crystal	space group	method	formation energy [eV per atom]
Ba₂Zn₄In₃Sn	P4̄m2, tetragonal	r2SCAN meta-GGA	-0.4
Sc₄Pd₂Cu	R3̄m, rhombohedral	r2SCAN meta-GGA	-0.5